Computed values

- lanthanum disilicate [No. 1], lanthanum-site magnesium (MgLa), Wyckoff position 1a (0.06, 0.53, 0.48): DD-RSH-CAM (remark: further charges may be stable) (-1/+1) defect level above the top of the valence band 1.87 eV, (-1/+1) defect level below the bottom of the conduction band 5.99 eV